crystal; space group; theory; relative energy vs. the P6/mmm polymorph [meV/atom]
WS3; P4/nmm; PET-OMat-S (machine-learned potential); -31.96